Simulation summary

A surface Hf atom (bonded to 6 O and H; 1.6 Å below the adsorbate-free surface's top heavy atom; one of 2 alike) beside intact adsorbed Si2H6 on monoclinic HfO2(-111) hydroxylated to 2.3 bridged and 2.3 terminal OH groups/nm² (surface concentration Γ = 0.76 nm⁻²) was studied in PBEsol ΔSCF on r²SCAN+rVV10 geometries (remark: its lab check passed, but had no case like this; its calibration, in a metal, may not carry over; less sure for a transition metal in a compound), where its E_B(Hf 4f7/2) (adsorbate-free surface E_vac = 0, calibrated to one experimental line) equals 20.98 eV.